First-principles data

With rev-vdW-DF2, we obtain for an atomically thin sheet of CdI2-type FeI₂ (2 ML) (remark: not the ground state) a workfunction of 5.15 eV.

With PBE, we obtain for the (110) surface of B2 CoAl (space group Pm-3m) (8.1 Å film) a workfunction of 4.85 eV.

With revPBE, we obtain for the (100) face of LaSn₂ (space group Cmmm, No. 65) (9.1 Å thick layer) a workfunction of 3.07 eV.

In experiments on the (10-10) surface of Ru (P63/mmc), the work function is 4.6 eV (single crystal, (10-10) face, recommended from several methods). Calculations on the (10-10) face of hcp Ru (space group P6₃/mmc, No. 194) (4.7 Å thick layer) with PBE yield a workfunction of 4.91 eV.

Calculations on the (100) face of epsilon-Ag₃Sn (space group Pmmn, No. 59) (9.8 Å thick layer) with r2SCAN+rVV10 yield a workfunction of 4.57 eV.

Calculations on a thin (001)-oriented layer of VC (t ≈ 8 Å, outermost V atoms replaced with W) with r2SCAN yield a workfunction of 4.34 eV.

With r2SCAN, we obtain for the (10-10) face of ZrTi₂N₃ (space group P-3m1, No. 164) (10.6 Å thick layer) a workfunction of 4.02 eV.

With PBEsol, we obtain for the (010) surface of MoP2 (space group Cmc21) (5.6 Å film) a workfunction of 4.95 eV.

With PBEsol, we obtain for the (100) surface of RuNi3 (space group Pmmn) (4.1 Å film) a workfunction of 5.26 eV.

Calculations on the (100) face of Hf₄CN (space group Cmmm, No. 65) (11.4 Å thick layer) with PBEsol yield a workfunction of 3.14 eV.

With LDA, we obtain for a sheet of RhAsI (space group P3m1) (1 layer) (remark: doubtful) a workfunction of 4.71 eV.

Calculations on the (010) surface of Mo2CoS4 (space group C2/m) (8.0 Å film) with PBE yield a workfunction of 4.92 eV.